How well do first-principles methods describe B2 BaTe?

### Bulk modulus
| source | value | notes |
|---|---|---|
| AFQMC | 38.13 GPa | calculated |
| r2SCAN+rVV10 | 36.5 GPa | calculated |
| expt. | 27.5 GPa | 8-coordinate, high-pressure phase |